When SD-Li2PO2N is calculated with r²SCAN, the rms displacement of O along the a axis at 298 K is 0.077 Å, the u_rms(O) along b at 298 K is 0.081 Å, the rms thermal displacement of O atoms parallel to c at 298 K is 0.085 Å, the rms displacement of N along the a axis at 298 K is 0.093 Å, the u_rms(N) along b at 298 K is 0.067 Å and the rms thermal displacement of N atoms parallel to c at 298 K is 0.059 Å. When tetragonal Co2Pd2AsP (P4mm, tetragonal) is calculated with r²SCAN, the ρ(300 K) is 27 μΩ cm. When hafnium tin carbide MAX phase is calculated with PBEsol with spin–orbit coupling, the phonon cutoff energy is 77 meV. We ran r²SCAN on trigonal CaAs2O6 (P-31m, trigonal) (T/K = 300) and found that its lattice component of thermal conductivity (κl) is 17 W m⁻¹ K⁻¹, its lattice thermal conductivity without isotope scattering is 17 W m⁻¹ K⁻¹, its phonon thermal conductivity κph in grains of size 100 nm is 11 W m⁻¹ K⁻¹, its thermal diffusivity α (lattice only) is 6.8 mm²/s, its isochoric heat capacity per unit volume is 2.49 MJ/(m³ K) and its specific-heat-weighted anharmonic phonon linewidth in percent of frequency is 0.86. We ran r2SCAN with spin–orbit coupling on free carriers (electrons) in zinc-blende magnesium selenide (F-43m, cubic) and found that its Seebeck coefficient at 900 K and a carrier concentration of 1e+18 cm⁻³ is -447 uV/K, its Seebeck coefficient at 900 K and a carrier concentration of 1e+19 cm⁻³ is -255 uV/K and its Seebeck coefficient at 900 K and a carrier concentration of 1e+20 cm⁻³ is -112 uV/K. When Sb3O4F (P21/c) (at 600 K) is calculated with r²SCAN, the third-order anharmonic force in classically sampled thermal configurations as a percent of the harmonic force is 22, the percentage contribution of four-phonon processes to the scattering of heat-carrying phonons is 21 and the coherences' conductivity κC as a percentage of total lattice thermal conductivity is 45. We ran r²SCAN on tetragonal Cu2MgGeSe4 (I-42m, tetragonal) and found that its averaged Cu self-IFC is 63 N/m, its averaged Mg self-IFC is 88 N/m, its averaged Ge self-IFC is 190 N/m and its averaged Se self-IFC is 132 N/m. When rhombohedral Y3VO6 (R-3, rhombohedral) is calculated with HSE, the high-frequency dielectric constant ε∞ is 3.81, the refractive index n is 1.95, the optical birefringence is 0.033, the reflectance R (hν < Eg) is 0.104 and the electronic polarizability volume is 15.7 Å³ per formula unit. When monoclinic LuY3O6 (C2, monoclinic) is calculated with r²SCAN (remark: signs depend on the cell's orientation), the piezoelectric modulus d14 is 0.1 pC/N, the piezoelectric modulus d16 is 0.3 pC/N, the piezoelectric modulus d21 is 0.0 pC/N, the piezoelectric modulus d22 is 0.0 pC/N, the piezoelectric modulus d23 is 0.2 pC/N and the piezoelectric modulus d25 is 0.0 pC/N. We ran HSE06 with spin–orbit coupling on free holes in orthorhombic CaSc2S4 (Pnma, orthorhombic) and found that its Seebeck coefficient at 300 K and a carrier concentration of 1e+18 cm⁻³ is 494 uV/K, its Seebeck coefficient at 300 K and a carrier concentration of 1e+19 cm⁻³ is 297 uV/K, its Seebeck coefficient at 300 K and a carrier concentration of 1e+20 cm⁻³ is 118 uV/K and its Seebeck coefficient at 300 K and a carrier concentration of 1e+21 cm⁻³ is 41 uV/K. When hexagonal BaCa2Y6O12 (P-6, hexagonal) is calculated with r²SCAN, the frequency of the highest polar LO mode is 633 cm-1. We ran r²SCAN on tetragonal Yb2IrIn8 (P4/mmm, tetragonal) and found that its dω_max/dP is 4.9 cm-1/GPa, its Gruneisen parameter of the highest phonon mode is 1.80, its lowest mode Grüneisen constant from 50 cm-1 upwards is 1.0 and its bulk modulus is 65 GPa. When orthorhombic NaInBr4 (P212121, orthorhombic) is calculated with r2SCAN and r2SCAN+rVV10, the largest component of the Pockels tensor is 0.89 pm/V, the (n³r)_max is 5.25 pm/V and the maximum electro-optic figure of merit n³r/ε (ε along the field) is 0.76 pm/V. We ran r²SCAN on orthorhombic BaCaGe (Pnma, orthorhombic) and found that its centroid of the Ba-projected phonon DOS is 69 cm-1, its centroid of the Ca-projected phonon DOS is 156 cm-1 and its centroid of the Ge-projected phonon DOS is 111 cm-1. When free carriers (electrons) in pyrargyrite silver thioantimonite is calculated with r2SCAN with spin–orbit coupling (remark: The undoped crystal's own electrons and holes change the coefficient by 10 μV/K or more up to 10¹⁸ per cm³ at 900 K, and the second set's often at heavier doping and lower temperature too. Those values hang on the gap, and on giving electrons and holes the same relaxation time. r2SCAN usually makes a gap too narrow. HSE06 gives these bands a gap of 1.44 eV), the Seebeck coefficient at 300 K and a carrier concentration of 1e+18 cm⁻³ is -501 uV/K, the Seebeck coefficient at 300 K and a carrier concentration of 1e+19 cm⁻³ is -306 uV/K, the Seebeck coefficient at 300 K and a carrier concentration of 1e+20 cm⁻³ is -142 uV/K and the Seebeck coefficient at 300 K and a carrier concentration of 1e+21 cm⁻³ is -45 uV/K. When NiHf2S4 (Cm) is calculated with r2SCAN with spin–orbit coupling (remark: The undoped crystal's own electrons and holes change the coefficient by 10 μV/K or more up to 10¹⁸ per cm³ at 300 K, up to 10¹⁹ at 600 K and up to 10²⁰ at 900 K, and the second set's often at heavier doping and lower temperature too. Those values, of which some even have their sign reversed, hang on the gap, and on giving electrons and holes the same relaxation time. r2SCAN usually makes a gap too narrow. HSE06 gives these bands a gap of 0.88 eV), the intrinsic carrier concentration ni at T = 300 K is 1.5e+17 cm^-3, the intrinsic carrier concentration ni at T = 600 K is 6.9e+18 cm^-3 and the intrinsic carrier concentration ni at T = 900 K is 3.6e+19 cm^-3.